Calculated properties

At the r²SCAN level, monoclinic (P21/c) HfO2 with Al on 6.25% of the cation sites, Gd on 6.25% of the cation sites and compensating vacancies on 3.12% of the O sites (stress-free, one quasi-random Hf28Al2Gd2O62 cell) shows an orientationally averaged static dielectric constant, clamped cell of 18.4, a smallest eigenvalue of the static ε_r tensor at zero strain change of 16.1, an intermediate principal static dielectric constant (strain-clamped) of 18.7 and a maximum principal value of the clamped static dielectric tensor (constant strain) of 20.2. At the r2SCAN+rVV10 level, a rearranged form of fluorinated α-Al2O3(1-102), with terminal F and bridging F, after replacing 1.6 O per nm² by 2 F each (1.22 nm² cell) (remark: a rebuilt layer, which a real surface needn't reach) shows a pre-modification mean Bader charge of surface Al that becomes bonded to 1 added F of 2.60 e, an avg. Bader partial charge, surface Al carrying 1 added F, after modification of 2.62 e, a pre-modification mean length of intact back-bonds to F and O at surface Al sites that receive 1 added F of 1.877 Å and a modified-surface average length of uncleaved back bonds to fluorine and oxygen, for surface aluminum bound to 1 of the introduced fluorine atoms of 1.883 Å. According to LC-ωPBE-D3(BJ)/SMD//B3LYP-D4, the aqueous cleavage of the Zr-O bond of Zr(OH)3-OZr(OH)3 (a cluster model of ZrO2) by H3PO4 (1 further explicit water, etchant at 1 mol/L, a path on which the metal first binds the new group) (remark: this method missed its lab check; includes the metal's uptake of water; the metal may hold too few waters; forms with a further bridge, which can be much lower, were left out) has a complexation free energy at 25 °C (reactant complex minus separated reactants) of -44.8 kJ mol⁻¹, a Gibbs free energy at 25 °C of intermediate Int1 (after the metal binds a new ligand other than water, before bond cleavage) referenced to the infinitely separated reactants of -90.8 kJ mol⁻¹, a free energy of the hydrogen-transfer transition state TS2 with respect to the isolated reactants at 25 °C of -72.9 kJ mol⁻¹, a G_rel of intermediate 2 after coordination of a new non-water ligand to the metal and before bond cleavage (25 °C, reference: separated reactants) of -92.6 kJ mol⁻¹, a G(TS3, Zr-O forming) − G(separated reactants) at 25 °C of -74.1 kJ mol⁻¹ and a G(INT3) − G(separated reactants) at 25 °C with the bond intact and a new non-water group bound to the metal of -111.2 kJ mol⁻¹. According to ωB97X-D3(BJ), the reactant complex of the gas-phase abstraction Cu(P(CH3)3)(acac) + Cl → Cu(P(CH2)(CH3)2)(acac) + HCl (doublet; acac: acetylacetonate) has a length of the C–H bond that is cleaved in the reaction of 1.10 Å, a Mayer bond order of the reaction's scissile C–H bond of 0.93, a distance between the Cl and H atoms that become bonded in the reaction of 2.86 Å and a Mayer bond index of the Cl-H bond that the reaction creates of 0.02. At the DD-r2SCAN + one-dimensional multiphonon theory with HSE06 coupling level, the aluminum-germanium pair (Al_Si–Ge_Si) in low quartz (SiO₂) (total magnetic moment 2 μB for q = +1 and 1 μB for q = 0, metastable configuration at q = +1) (remark: the pair isn't bound at some charges; from an extrapolated curve; near or past the s-wave limit, so it only shows fast capture; such values missed their lab check badly, and real capture can be far faster) shows a σ_p(T = 300 K) for direct multiphonon capture of a hole at a defect of charge 0 of 1.9e-14 cm². According to LC-ωPBE-D3(BJ)/SMD//B3LYP-D4, the aqueous cleavage of the Si-Si bond of SiH(OH)-Si on an edge of a ten-atom cage cut from silicon and capped with H, as on a (100) face (a cluster model of silicon) by acid hydrolysis with H3O⁺ (with 3 extra water molecules treated explicitly, 1 mol L⁻¹ etchant, direct pathway involving no adduct) (remark: this method missed its lab check; probably too high, as the hydronium must stay beside the bond) has a complexation free energy at 25 °C (reactant complex minus separated reactants) of 28.5 kJ mol⁻¹, a G_TS1 − ΣG(isolated reactants) at 25 °C (forming Si–O and breaking Si–Si with H transfer) of 152.0 kJ mol⁻¹, a ΔG of the intermediate vs. separated reactants (bond broken, new group bound to the center, 25 °C) of 147.3 kJ mol⁻¹ and a relative free energy of the product complex (PC) at 25 °C, with the sum of the isolated reactants set to zero of -17.8 kJ mol⁻¹. According to DD-PBE0 on HSE06 geometries, the tin-oxygen pair (Sn_Hf–Oᵢ) in monoclinic HfO₂ (charge -1, spin 1/2, about C1 symmetry, nucleus: Hf with 7 O at 2.04 to 2.25 Å, 3.19 Å from the atom with the most spin) (remark: this charge is never the stable one; the isotropic part lacks core polarization) has a ¹⁷⁷Hf isotropic hyperfine parameter a_iso of -10.2 MHz and a ¹⁷⁷Hf dipolar HFC A_dip (A∥ = A_iso + 2A_dip) of -0.37 MHz. According to HSE06-D3(BJ)//r2SCAN+rVV10 with a ωB97M-V cluster correction, the reaction SiH3Cl(g) → SiH3* + Cl* (dissociative adsorption; SiH3 goes to the Ge atom and Cl to the Sn atom) at the two atoms of one dimer (bare Ge and bare Sn) on otherwise H-covered Ge(001) with a (2×1) reconstruction (periodic surface cell, 2.56 nm²) (remark: r2SCAN+rVV10 missed its lab check on barriers; a lower path may exist) has a ΔE‡ (from the adsorbed state) of 0.86 eV, an apparent barrier referenced to separated reactants of 0.22 eV, an activation energy for the back reaction of 1.78 eV and an E_a,overall (largest energy increase from any state to a later one) of 0.86 eV. At the transition-state theory on rev-vdW-DF2//r2SCAN+rVV10 level, the etch step *Zr + *OH + HCl(g) → *Zr-Cl + H2O(g) (HCl turning OH into H2O; once the site has reacted with 1 HCl) on bare (001)-oriented monoclinic ZrO₂ surface (supercell cross-section 1.07 nm²) (remark: not checked against measurements; a lower path may exist; the reference surface relaxed to a lower form; the surface is metastable, as it has a lower form) shows a log base 10 of the number of barrier crossings per second per open site from the gas at 250 °C and 1 Torr of 4.3 and a log base 10 of the number of barrier crossings per second per open site from the gas at 600 °C and 1 Torr of 3.6. At the optB86b-vdW level, the ZrSSe/ZrS₂ heterobilayer (ZrSSe on top, ordered S-Zr-Se from the bottom) under interlayer sliding from AbC AbC to AbC BcA stacking (site letters run upward, cations lowercase and anions uppercase, layers constrained to equal in-plane lattice constants) (remark: not checked against measurements) shows a lattice constant of 3.680 Å, a change in the electrostatic potential rise from the vacuum below to the vacuum above of -6.3 mV and a switchable P_2D (half the absolute change in vertical dipole per area) of 0.028 pC/m. At the harmonic transition-state theory on optB88-vdW//rev-vdW-DF2 level, the reaction Rh(acac)(cod)* → Rh(cyclo[CCH2CH2CHCHCH2CH2CH])(acac)* + H* on Rh(211) precovered with 11.2 B per nm² (1.78 nm² cell, acac: acetylacetonate, cod: 1,5-cyclooctadiene) (remark: the same calculation in rev-vdW-DF2 missed its lab check on clean surfaces' barriers; may be too fast, as any rise to the separated fragments isn't counted) shows a base-10 logarithm of the reactive sticking coefficient at 300 °C of 0.0. According to binary-encounter-Bethe (BEB) theory on G0W0 levels//ωB97X-D3(BJ), gaseous BMe(NH2) (name: amido(methyl)boron) (remark: this method missed its lab check) has a maximum total electron-impact ionization cross section of 8.20 Å². At the HISS + transition-state theory with a kT/h prefactor level, a Si dangling bond (backed by two Si and one Ge) near the interface of SiO2 on Si0.5Ge0.5(001) strained to Si (0.8 Å into the Si0.5Ge0.5 from interface 2, total charge 0, reaction: Si-H + NH3 → Si-NH2 + H2) (remark: one path at one site in one model; may include a change elsewhere in the stack; not checked against measurements) shows a log10 of the ZPE-corrected forward rate constant in s⁻¹ at 125 °C of 2.5, a log10 of the ZPE-corrected forward rate constant in s⁻¹ at 400 °C of 7.0, a log10 of the ZPE-corrected reverse rate constant in s⁻¹ at 125 °C of 0.4 and a log10 of the ZPE-corrected reverse rate constant in s⁻¹ at 400 °C of 5.8. At the HSE06 level, the bismuth-tellurium pair (Bi_Si–Te_Si) in diamond cubic Si (charge 0, spin 1/2, about C3v symmetry, nucleus: Bi with 3 Si at 2.62 to 2.63 Å and 1 Te at 3.21 Å, part of the defect, 3.99 Å from the atom with the most spin) (remark: probably depends on the cell's size; rough, as it's sensitive to the k-mesh; the isotropic part lacks core polarization) shows an isotropic ²⁰⁹Bi hyperfine coupling a of -60.6 MHz and an anisotropic ²⁰⁹Bi hyperfine constant b (A∥ = a + 2b) of 3.32 MHz. At the DD-r2SCAN level, tantalum replacing gallium (Ta_Ga) in zinc blende GaP (space group F4̄3m) (total spin moment of 2 μB in the 0 charge state and 1 μB in the -1 charge state) (remark: the spin is unsure) shows a (0/−) charge transition level above the VBM of 2.22 eV and a (0/−) charge transition level below the CBM of 0.13 eV. At the r2SCAN+rVV10 level, the reaction Si-C + HBr → Si-Br + H-C of one molecule with one Si-C bond in amorphous SiOCN containing 11 atomic percent hydrogen (modeled as Si₄₀O₄₀N₁₈C₁₀H₁₄) (at one 1.86 Å bond picked as typical, with the attacked Si bonded to 2 O, 1 N and 1 C, and the leaving C to 2 H and 2 Si at angles of 109°, 110° and 112° to the bond, before the molecule comes) (remark: the glass is a bond-switching model) shows a Bader charge on Si at the site of attack of 3.12 e and a Bader effective charge of the departing C atom of -1.48 e. At the ωB97M-V/SMD//B3LYP-D4 level, the wet chemical oxidation of the Ge-Si bond in SiGe (cluster model GeH(SiH₃)F-SiH₃) by HO₂⁻ in water (extra explicit H2O: 3, etchant: 1 mol/L, reaction type: multistep oxidation) (remark: this method missed its lab check; no saddle was found, so a constrained structure stands in for it) shows a Gibbs energy of the first transition state relative to the separated reactants (25 °C) of 21.8 kJ/mol. According to harmonic transition-state theory on RPBE//rev-vdW-DF2, *HCHO → *CH₂ + *O on CH₂CHCHCH₂*-precovered Ru(0001), 2.0 CH₂CHCHCH₂* nm⁻² (cell cross-section 1.02 nm^2) has a log10(k_f/s⁻¹) at 200 °C of 3.3, a log10(k_f/s⁻¹) at 300 °C of 5.1, a log10(k_f/s⁻¹) at 400 °C of 6.3 and a log₁₀(k_−1/s⁻¹), reverse step, per site with θ = 1 for each reacting adsorbate, T = 300 °C of -2.5. According to r2SCAN ΔSCF on r2SCAN+rVV10 geometries, an O atom (in C4H10AlO; bonded to C and Al, and to Ga of the surface) of reacted AlMe2(OiPr) (split into C4H10AlO (on Ga and N) and CH3 (on Ga)) on clean (101̄0)-oriented GaN surface (coverage 1.01 × 10¹⁴ cm⁻²) (remark: its lab check passed, but had no case like this; other products may be lower) has an O 1s BE (vs. E_vac of the adsorbate-free surface, one-point calibration to experiment) of 536.99 eV. At the PBEsol on r2SCAN geometries level, an additional yttrium atom in the amorphous TiO₂ matrix (midgap Fermi level) (remark: not checked against measurements; a learned potential made the glass) shows a charge state with the lowest formation energy of 3 e. According to PBEsol on HSE06 geometries, Ir on In's site in bixbyite In2O3 (space group Ia-3) (charge +3, spin 3/2, on the In site with 6 O at a mean 2.18 Å, about S6 symmetry, nucleus: In with 6 O at 2.12 to 2.29 Å, 6.11 Å from the atom with the most spin, mean of 6 alike) (remark: the isotropic part lacks core polarization) has an isotropic part of the ¹¹⁵In hyperfine interaction of -2.46 MHz and a b(¹¹⁵In) (A∥ = a + 2b) of 0.23 MHz. According to r2SCAN+rVV10, surface-hydroxylated hexagonal La₂O₃(0001) with a rearranged, OH-bearing structure, after adsorption of 3.3 × 10¹⁴ HF molecules/cm² (1.20 nm^2 surface supercell) (remark: a rebuilt layer, which a real surface needn't reach) has a number of broken back bonds per cell of 9. At the ωB97X-D3(BJ) level, the gas-phase reaction Hf(CH3)2Cp2 + Si(CH3)(OSiH3)3 → Hf(CH3)3Cp + Si(OSiH3)3(cyclo[CHCHCHCHCH]) (second reactant: a molecular model of a methyl; surface modeled: a low-k organosilicate) shows a molar reaction entropy Δ_rS at T = 298 K and p = 1 bar of 53.3 J/(mol K) and a zero-point energy correction to the reaction enthalpy of -15.8 kJ mol⁻¹. According to HSE06, N_O-H complex near the a-SiO₂/a-InGaZnO₄ interface (at a depth of 6.3 Å in amorphous InGaZnO₄ from interface 2) (remark: one site in one model; a metastable level; includes a wider rearrangement of the stack; this method missed its lab check) has a (+1/0) charge transition level above the VBM of amorphous InGaZnO₄ of 1.38 eV.